According to DFT (r2SCAN), LiGaSi2O6 in C2 has a magnetic moment of 0.00 μB/atom.

At the r2SCAN+rVV10 level, Nb4SiTe2S2 in I4/mmm shows a magnetic moment of 0.00 μB/atom.

According to DFT (PBE), TlI in F-43m has a magnetic moment of 0.00 μB/atom.

According to r2SCAN+rVV10, ordered Na2.5Li0.5Sb in P4/nmm, No. 129 has a magnetic moment of 0.00 μB/atom.

At the DFT (r2SCAN) level, thortveitite-type cadmium pyrovanadate shows a magnetic moment of 0.00 μB/atom.

According to DFT (PBE), Pt7Cu in Fm-3m, No. 225 has a magnetic moment of 0.00 μB/atom.

According to DFT (r2SCAN), sodium orthovanadate in I-43m, No. 217 has a magnetic moment of 0.00 μB/atom.

According to DFT (r2SCAN), ThUSb2N2 in P4/nmm, No. 129 (remark: the magnetic order is undecided) has a magnetic moment of 0.32 μB/atom.

According to DFT (r2SCAN), V6Ge2B in P-62m, No. 189 has a magnetic moment of 0.00 μB/atom.

At the DFT (r2SCAN) level, Rb2MnBr4 in I4/mmm, No. 139 shows a magnetic moment of 0.00 μB/atom.

According to DFT (r2SCAN), FeO(SO4) in C2/c, No. 15 has a magnetic moment of 0.00 μB/atom.

According to DFT (r2SCAN), Mg2Rh3Ga in P-3m1, No. 164 has a magnetic moment of 0.00 μB/atom.

At the r2SCAN+D4 level, La(OH)3 in Imm2 shows a magnetic moment of 0.00 μB/atom.

At the r2SCAN+rVV10 level, KNaZnSn in Pmmn, No. 59 shows a magnetic moment of 0.00 μB/atom.

According to DFT (PBE), strontium nitride hydride in R-3m, No. 166 has a magnetic moment of 0.00 μB/atom.

According to r2SCAN+U, Ba2NiRhO6 in R-3m, No. 166 has a magnetic moment of 0.20 μB/atom.

According to DFT (r2SCAN), Gd3IrAuIn in P3m1, No. 156 has a magnetic moment of 0.00 μB/atom.

According to DFT (r2SCAN), lithium chromium oxide in Cmc2_1, No. 36 has a magnetic moment of 0.00 μB/atom.

At the DFT (r2SCAN) level, dihafnium nitride in P-3m1, No. 164 shows a magnetic moment of 0.00 μB/atom.

According to r2SCAN+rVV10, Cs3Ag3BiAs in R3m, No. 160 has a magnetic moment of 0.00 μB/atom.

According to DFT (PBE), NbWSi in Pnma has a magnetic moment of 0.00 μB/atom.

At the r2SCAN+rVV10 level, Rb2ThBr6 in I4/m shows a magnetic moment of 0.00 μB/atom.

According to DFT (r2SCAN), Na2CrNbO4 in P63/mmc has a magnetic moment of 0.00 μB/atom.

At the DFT (r2SCAN) level, aluminum nitride in F-43m, No. 216 shows a magnetic moment of 0.00 μB/atom.